- ordered Sn0.5Ge3.5Pb3 (C2, No. 5): PBEsol average volume per atom 31.2 Å^3/atom